Relaxed structures from a DFT study of the etch step (*NH)2(*O)SiF + H(g) → (*NH)2SiHF + *O• (H• breaking the Si-O back bond, from the Si side; NH in place of two of the site's O neighbours) on α-cristobalite SiO2(101) with 4.9 single silanols per nm²

They can include metastable forms, forms that only their symmetry keeps from distorting, and reference structures, such as a clean host or a free molecule. Many lattices were held, and may come from another functional. Learned potentials proposed many of the starting structures, and made any amorphous part.

A slab (1 F, 18 H, 2 N, 61 O and 32 Si atoms, net moment 1 μB), relaxed in r2SCAN+rVV10 with the first 40 atoms held:
114
Lattice="12.8567 0 0 -2.0524 12.6918 0 0 0 22.5" pbc="T T F"
H 7.08 2.814 6
H 3.353 5.987 6
H -0.375 9.16 6
H 8.755 12.333 6
H 1.73 0.184 6.474
H 10.859 3.357 6.474
H 7.132 6.53 6.474
H 3.405 9.703 6.474
O 5.86 1.102 7.332
O 2.133 4.275 7.332
O 11.262 7.448 7.332
O 7.535 10.621 7.332
Si 6.589 2.542 7.355
Si 2.862 5.715 7.355
Si -0.866 8.888 7.355
Si 8.264 12.061 7.355
Si 2.254 0.295 7.843
O 9.267 0.518 7.774
Si 11.383 3.467 7.843
O 5.539 3.691 7.774
Si 7.656 6.64 7.843
O 1.812 6.864 7.774
Si 3.929 9.813 7.843
O 10.941 10.037 7.774
O 0 2.816 7.898
O 9.129 5.989 7.898
O 5.402 9.162 7.898
O 1.675 12.335 7.898
Si 5.232 0.017 8.345
O 2.383 1.84 8.29
Si 1.505 3.19 8.345
O 11.512 5.013 8.29
Si 10.634 6.363 8.345
O 7.785 8.186 8.29
Si 6.907 9.536 8.345
O 4.058 11.358 8.29
O 7.806 2.577 8.414
O 4.078 5.75 8.414
O 0.351 8.923 8.414
O 9.481 12.096 8.414
Si 10.78 11.239 8.849
Si 9.103 1.716 8.857
O 10.409 2.67 8.866
Si 5.377 4.891 8.853
O 6.679 5.849 8.865
Si 1.65 8.064 8.854
O 2.954 9.019 8.867
O -0.772 12.192 8.866
O 5.246 0.643 9.826
O 1.567 3.89 9.796
O 10.672 7.019 9.817
O 6.897 10.166 9.834
O 10.572 10.672 10.346
O 8.915 1.134 10.36
O 5.198 4.303 10.351
O 1.447 7.494 10.352
O 0.279 2.143 11.2
Si 0.944 3.614 11.248
O 9.201 5.375 11.223
Si 4.624 0.408 11.296
Si 10.011 6.776 11.263
O 5.539 8.467 11.309
Si 6.271 9.911 11.299
O 1.844 11.65 11.307
O 3.55 1.596 11.584
O -0.141 4.753 11.607
O 9.016 7.995 11.614
O 5.213 11.084 11.667
Si 9.527 1.365 11.847
Si 5.718 4.481 11.875
Si 1.961 7.656 11.881
Si -1.74 10.857 11.859
O 11.029 0.791 11.993
O -0.276 10.196 12.012
O 7.199 3.865 12.082
O 3.43 7.018 12.055
O 9.638 2.953 12.163
Si 12.563 1.121 12.322
Si 8.741 4.283 12.333
O 5.809 6.033 12.288
O 2.094 9.211 12.305
O -1.546 12.413 12.254
O 2.12 3.694 12.361
O 11.179 6.762 12.384
Si 4.959 7.407 12.399
O 7.467 9.979 12.39
Si 1.248 10.584 12.375
N 5.839 0.528 12.484
Si 3.368 2.734 12.723
Si -0.368 5.886 12.747
O 4.719 3.624 12.832
O 0.917 6.865 12.835
Si 8.787 9.12 12.759
O 10.065 10.113 12.841
Si 5.135 12.242 12.802
H 5.972 1.464 12.86
N 8.587 0.497 12.972
H 9.096 0.306 13.829
O -0.124 1.811 13.791
O 8.94 4.921 13.82
O 5.039 8.024 13.892
O 1.333 11.239 13.868
O 2.961 2.03 14.139
H 0.777 1.784 14.152
H 9.844 4.888 14.166
O -0.73 5.169 14.164
H 5.909 8.238 14.249
O 8.457 8.422 14.189
F 4.955 11.506 14.207
H 3.342 1.162 14.321
H -0.35 4.297 14.325
H 8.827 7.551 14.364
H 2.087 10.975 14.404
H 7.334 2.3 14.558

A slab (1 F, 18 H, 2 N, 61 O and 32 Si atoms, net moment 1 μB), relaxed in r2SCAN+rVV10 with the first 40 atoms held:
114
Lattice="12.8567 0 0 -2.0524 12.6918 0 0 0 22.5" pbc="T T F"
H 7.08 2.814 6
H 3.353 5.987 6
H -0.375 9.16 6
H 8.755 12.333 6
H 1.73 0.184 6.474
H 10.859 3.357 6.474
H 7.132 6.53 6.474
H 3.405 9.703 6.474
O 5.86 1.102 7.332
O 2.133 4.275 7.332
O 11.262 7.448 7.332
O 7.535 10.621 7.332
Si 6.589 2.542 7.355
Si 2.862 5.715 7.355
Si -0.866 8.888 7.355
Si 8.264 12.061 7.355
Si 2.254 0.295 7.843
O 9.267 0.518 7.774
Si 11.383 3.467 7.843
O 5.539 3.691 7.774
Si 7.656 6.64 7.843
O 1.812 6.864 7.774
Si 3.929 9.813 7.843
O 10.941 10.037 7.774
O 0 2.816 7.898
O 9.129 5.989 7.898
O 5.402 9.162 7.898
O 1.675 12.335 7.898
Si 5.232 0.017 8.345
O 2.383 1.84 8.29
Si 1.505 3.19 8.345
O 11.512 5.013 8.29
Si 10.634 6.363 8.345
O 7.785 8.186 8.29
Si 6.907 9.536 8.345
O 4.058 11.358 8.29
O 7.806 2.577 8.414
O 4.078 5.75 8.414
O 0.351 8.923 8.414
O 9.481 12.096 8.414
Si 9.107 1.726 8.834
Si 10.775 11.237 8.847
O 10.412 2.674 8.871
Si 5.378 4.892 8.853
O 6.683 5.846 8.866
Si 1.649 8.061 8.856
O 2.952 9.019 8.866
O -0.774 12.187 8.868
O 5.26 0.629 9.838
O 1.568 3.88 9.8
O 10.678 6.987 9.829
O 6.906 10.164 9.84
O 8.924 1.16 10.343
O 1.457 7.447 10.336
O 10.507 10.663 10.33
O 5.207 4.304 10.351
O 0.365 2.054 11.183
O 9.303 5.231 11.22
Si 4.677 0.415 11.339
Si 0.971 3.554 11.254
Si 10.053 6.672 11.275
Si 6.37 9.9 11.343
O 5.607 8.473 11.353
O 1.914 11.656 11.4
O 3.589 1.61 11.575
O -0.164 4.637 11.634
O 9.009 7.835 11.66
Si 9.575 1.329 11.798
O -0.229 10.154 11.788
Si -1.706 10.771 11.811
O 5.413 11.095 11.831
O 11.073 0.774 11.916
Si 5.72 4.491 11.876
Si 1.977 7.607 11.865
O 3.472 7.013 12.023
O 7.196 3.848 12.085
Si 12.617 1.049 12.299
O 9.553 2.839 12.343
O 5.853 6.039 12.282
O 2.054 9.149 12.295
O -1.554 12.315 12.275
O 2.133 3.665 12.371
Si 8.734 4.24 12.373
O 11.225 6.69 12.387
Si 4.988 7.405 12.411
O 7.62 9.935 12.378
Si 1.237 10.538 12.367
N 5.89 0.58 12.532
H 6.34 1.491 12.52
Si 3.401 2.726 12.732
N 8.638 0.26 12.84
O 4.72 3.662 12.842
Si -0.332 5.801 12.756
O 0.973 6.747 12.808
Si 8.877 9.003 12.776
O 10.194 9.943 12.823
Si 4.827 11.982 13.112
H 7.232 12.371 13.384
F 3.616 10.922 13.495
O -0.111 1.745 13.767
O 8.927 4.946 13.827
O 5.055 7.981 13.92
O 1.018 11.093 13.881
H 0.777 1.701 14.156
O 2.994 2.032 14.151
H 9.83 4.92 14.179
O -0.705 5.118 14.188
O 8.527 8.355 14.224
H 5.926 8.135 14.304
H 3.463 1.223 14.385
H -0.311 4.259 14.378
H 8.801 7.443 14.377
H 1.839 11.058 14.387
H 5.332 11.952 14.507

A slab (1 F, 18 H, 2 N, 61 O and 32 Si atoms, net moment 1 μB), relaxed in r2SCAN+rVV10 with the first 40 atoms held:
114
Lattice="12.8567 0 0 -2.0524 12.6918 0 0 0 22.5" pbc="T T F"
H 7.08 2.814 6
H 3.353 5.987 6
H -0.375 9.16 6
H 8.755 12.333 6
H 1.73 0.184 6.474
H 10.859 3.357 6.474
H 7.132 6.53 6.474
H 3.405 9.703 6.474
O 5.86 1.102 7.332
O 2.133 4.275 7.332
O 11.262 7.448 7.332
O 7.535 10.621 7.332
Si 6.589 2.542 7.355
Si 2.862 5.715 7.355
Si -0.866 8.888 7.355
Si 8.264 12.061 7.355
Si 2.254 0.295 7.843
O 9.267 0.518 7.774
Si 11.383 3.467 7.843
O 5.539 3.691 7.774
Si 7.656 6.64 7.843
O 1.812 6.864 7.774
Si 3.929 9.813 7.843
O 10.941 10.037 7.774
O 0 2.816 7.898
O 9.129 5.989 7.898
O 5.402 9.162 7.898
O 1.675 12.335 7.898
Si 5.232 0.017 8.345
O 2.383 1.84 8.29
Si 1.505 3.19 8.345
O 11.512 5.013 8.29
Si 10.634 6.363 8.345
O 7.785 8.186 8.29
Si 6.907 9.536 8.345
O 4.058 11.358 8.29
O 7.806 2.577 8.414
O 4.078 5.75 8.414
O 0.351 8.923 8.414
O 9.481 12.096 8.414
Si 10.779 11.24 8.843
Si 9.104 1.715 8.859
O 10.408 2.671 8.866
Si 5.377 4.892 8.854
O 6.681 5.846 8.866
Si 1.648 8.065 8.853
O 2.954 9.018 8.867
O -0.771 12.19 8.866
O 5.254 0.631 9.831
O 1.583 3.893 9.793
O 10.654 7.005 9.825
O 6.919 10.164 9.832
O 10.56 10.664 10.332
O 8.927 1.123 10.361
O 5.188 4.318 10.356
O 1.434 7.506 10.355
O 0.31 2.121 11.173
Si 0.964 3.597 11.243
Si 4.664 0.394 11.314
O 9.226 5.364 11.282
Si 10.028 6.769 11.292
O 5.55 8.449 11.282
Si 6.304 9.885 11.294
O 1.9 11.629 11.35
O 3.579 1.568 11.603
O -0.128 4.723 11.609
O 9.037 7.986 11.658
O 5.232 11.044 11.669
Si 9.552 1.341 11.845
Si -1.715 10.843 11.829
Si 5.723 4.469 11.878
Si 1.965 7.636 11.879
O -0.258 10.152 11.936
O 11.061 0.777 11.975
O 7.199 3.837 12.046
O 3.445 7.008 12.005
O 9.642 2.926 12.167
O -1.498 12.398 12.221
Si 12.599 1.1 12.297
O 5.809 6.016 12.328
O 2.137 3.665 12.359
Si 8.735 4.25 12.354
O 11.225 6.755 12.379
Si 4.971 7.394 12.373
O 2.088 9.18 12.361
O 7.484 9.935 12.398
Si 1.246 10.562 12.37
N 5.896 0.519 12.483
Si 3.386 2.713 12.733
H 6.057 1.463 12.826
O 4.732 3.609 12.839
Si -0.346 5.854 12.753
O 0.951 6.82 12.841
Si 8.834 9.126 12.799
O 10.104 10.129 12.838
Si 5.173 12.209 12.801
N 8.633 0.45 12.973
H 9.171 0.216 13.801
O -0.086 1.79 13.767
O 1.303 11.282 13.834
O 8.836 4.825 13.867
O 5.168 7.985 13.875
H 0.818 1.781 14.121
O 2.98 2.009 14.15
H 4.895 8.889 14.062
H 9.718 5.002 14.22
O -0.693 5.134 14.17
F 5.003 11.425 14.187
H 3.378 1.147 14.328
H -0.405 4.22 14.279
O 8.712 8.508 14.286
H 7.94 7.967 14.478
H 7.223 2.436 14.606
H 1.051 10.758 14.598

A slab (1 F, 18 H, 2 N, 61 O and 32 Si atoms, net moment 1 μB), relaxed in r2SCAN+rVV10 with the first 40 atoms held:
114
Lattice="12.8567 0 0 -2.0524 12.6918 0 0 0 22.5" pbc="T T F"
H 7.08 2.814 6
H 3.353 5.987 6
H -0.375 9.16 6
H 8.755 12.333 6
H 1.73 0.184 6.474
H 10.859 3.357 6.474
H 7.132 6.53 6.474
H 3.405 9.703 6.474
O 5.86 1.102 7.332
O 2.133 4.275 7.332
O 11.262 7.448 7.332
O 7.535 10.621 7.332
Si 6.589 2.542 7.355
Si 2.862 5.715 7.355
Si -0.866 8.888 7.355
Si 8.264 12.061 7.355
Si 2.254 0.295 7.843
O 9.267 0.518 7.774
Si 11.383 3.467 7.843
O 5.539 3.691 7.774
Si 7.656 6.64 7.843
O 1.812 6.864 7.774
Si 3.929 9.813 7.843
O 10.941 10.037 7.774
O 0 2.816 7.898
O 9.129 5.989 7.898
O 5.402 9.162 7.898
O 1.675 12.335 7.898
Si 5.232 0.017 8.345
O 2.383 1.84 8.29
Si 1.505 3.19 8.345
O 11.512 5.013 8.29
Si 10.634 6.363 8.345
O 7.785 8.186 8.29
Si 6.907 9.536 8.345
O 4.058 11.358 8.29
O 7.806 2.577 8.414
O 4.078 5.75 8.414
O 0.351 8.923 8.414
O 9.481 12.096 8.414
Si 10.78 11.24 8.85
Si 9.103 1.716 8.858
O 10.409 2.671 8.867
Si 5.378 4.891 8.853
O 6.68 5.847 8.866
Si 1.649 8.065 8.854
O 2.955 9.018 8.867
O -0.772 12.192 8.866
O 5.246 0.643 9.826
O 1.57 3.888 9.796
O 10.674 7.017 9.818
O 6.896 10.162 9.835
O 10.569 10.676 10.348
O 8.914 1.143 10.365
O 5.197 4.302 10.35
O 1.442 7.496 10.354
O 0.278 2.135 11.194
Si 0.941 3.608 11.245
O 9.192 5.37 11.21
Si 4.62 0.402 11.293
Si 10.005 6.77 11.259
O 5.533 8.462 11.312
Si 6.267 9.906 11.299
O 1.842 11.643 11.303
O 3.542 1.587 11.576
O -0.147 4.744 11.598
O 9.01 7.989 11.607
O 5.21 11.082 11.662
Si 9.517 1.37 11.856
Si 5.708 4.479 11.878
Si 1.949 7.653 11.886
Si -1.749 10.856 11.864
O 11.022 0.803 12.004
O -0.284 10.201 12.016
O 7.19 3.868 12.091
O 3.419 7.017 12.06
O 9.624 2.956 12.184
Si 12.558 1.125 12.324
Si 8.731 4.291 12.334
O 5.794 6.03 12.296
O 2.079 9.206 12.32
O -1.559 12.412 12.268
O 2.113 3.684 12.363
O 11.168 6.749 12.384
Si 4.948 7.406 12.403
O 7.462 9.972 12.391
Si 1.242 10.584 12.377
N 5.833 0.525 12.482
Si 3.36 2.721 12.72
Si -0.378 5.873 12.742
H 5.971 1.464 12.846
O 4.71 3.613 12.829
O 0.904 6.854 12.834
Si 8.781 9.11 12.757
O 10.057 10.106 12.841
Si 5.128 12.237 12.8
N 8.577 0.495 12.975
H 9.085 0.301 13.832
O -0.122 1.832 13.786
O 8.936 4.958 13.808
O 5.026 8.024 13.896
O 1.329 11.254 13.864
H 0.779 1.804 14.145
O 2.96 2.003 14.131
H 9.841 4.923 14.153
O -0.738 5.141 14.154
O 8.459 8.399 14.183
F 4.945 11.493 14.201
H 3.3 1.111 14.275
H -0.389 4.251 14.284
H 8.775 7.499 14.316
H 5.893 8.252 14.251
H 2.077 10.984 14.407
H 7.487 2.404 14.633

A slab (1 F, 18 H, 2 N, 61 O and 32 Si atoms, net moment 1 μB), relaxed in r2SCAN+rVV10 with the first 40 atoms held:
114
Lattice="12.8567 0 0 -2.0524 12.6918 0 0 0 22.5" pbc="T T F"
H 7.08 2.814 6
H 3.353 5.987 6
H -0.375 9.16 6
H 8.755 12.333 6
H 1.73 0.184 6.474
H 10.859 3.357 6.474
H 7.132 6.53 6.474
H 3.405 9.703 6.474
O 5.86 1.102 7.332
O 2.133 4.275 7.332
O 11.262 7.448 7.332
O 7.535 10.621 7.332
Si 6.589 2.542 7.355
Si 2.862 5.715 7.355
Si -0.866 8.888 7.355
Si 8.264 12.061 7.355
Si 2.254 0.294 7.843
O 9.266 0.518 7.774
Si 11.383 3.467 7.843
O 5.539 3.691 7.774
Si 7.656 6.64 7.843
O 1.812 6.864 7.774
Si 3.929 9.813 7.843
O 10.942 10.037 7.774
O 0 2.816 7.898
O 9.129 5.989 7.898
O 5.402 9.162 7.898
O 1.675 12.335 7.898
Si 5.232 0.017 8.345
O 2.383 1.84 8.29
Si 1.505 3.19 8.345
O 11.512 5.013 8.29
Si 10.634 6.363 8.345
O 7.785 8.186 8.29
Si 6.907 9.536 8.345
O 4.058 11.358 8.29
O 7.806 2.577 8.414
O 4.078 5.75 8.414
O 0.351 8.923 8.414
O 9.48 12.096 8.414
Si 10.78 11.241 8.844
Si 9.099 1.71 8.866
O 10.406 2.667 8.866
Si 5.378 4.895 8.851
O 6.68 5.851 8.866
Si 1.649 8.067 8.854
O 2.957 9.016 8.866
O -0.77 12.192 8.867
O 5.249 0.638 9.833
O 1.558 3.89 9.796
O 10.62 7.011 9.826
O 7.003 10.132 9.836
O 10.575 10.671 10.337
O 8.892 1.111 10.362
O 5.189 4.338 10.357
O 1.429 7.525 10.361
O 0.154 2.198 11.17
Si 0.88 3.64 11.229
O 5.271 11.236 11.206
Si 4.668 0.497 11.332
O 9.116 5.447 11.303
Si 9.96 6.83 11.288
Si 6.296 9.951 11.271
O 5.479 8.557 11.361
O 3.537 1.664 11.516
O 1.947 11.726 11.498
O -0.175 4.814 11.557
O 8.995 8.08 11.633
Si -1.738 10.911 11.84
Si 9.454 1.37 11.863
Si 5.665 4.539 11.892
Si 1.926 7.684 11.894
O 10.958 0.797 12.045
O -0.265 10.266 12
O 9.562 2.976 12.086
O 7.125 3.881 12.13
O 3.402 7.053 12.054
O -1.566 12.479 12.195
Si 12.499 1.159 12.305
O 5.78 6.092 12.309
O 2.029 3.679 12.37
Si 8.679 4.298 12.364
O 11.151 6.806 12.383
Si 4.925 7.456 12.418
O 2.054 9.229 12.366
O 7.426 10.025 12.421
Si 1.248 10.628 12.448
N 5.848 0.839 12.515
H 6.087 1.831 12.494
Si 3.319 2.76 12.694
Si -0.406 5.913 12.73
O 4.622 3.719 12.825
O 0.885 6.886 12.843
Si 8.788 9.207 12.79
O 10.065 10.203 12.839
N 8.566 0.582 13.099
Si 6.995 0.073 13.503
F 4.707 11.16 13.473
O -0.148 1.841 13.774
H 9.207 0.423 13.875
O 8.854 4.824 13.885
O 5.129 8.008 13.932
O 1.31 11.283 13.943
H 0.765 1.821 14.104
O 2.936 2.018 14.098
O -0.755 5.16 14.13
H 4.865 8.919 14.104
H -0.429 4.259 14.242
H 9.75 5.023 14.186
H 3.394 1.192 14.294
O 8.667 8.568 14.269
H 7.884 8.042 14.462
H 0.956 10.765 14.671
H 6.799 0.352 14.939
